{"formula": "gaseous Mo(C2H4)", "case": "name: (ethylene)molybdenum", "xc": "ωB97M-V//ωB97X-D3(BJ)", "remark": "not checked against measurements; spin-contaminated", "vertical electron affinity [eV]": 0.51}